Q: What does LDA give for KAgB₂O₄ in Cm, monoclinic (remark: doubtful: it includes the strain energy of another functional's geometry)?
A: The energy of mixing from AgBO2 and KBO2 in the C2/m structure is 54.62 meV/atom.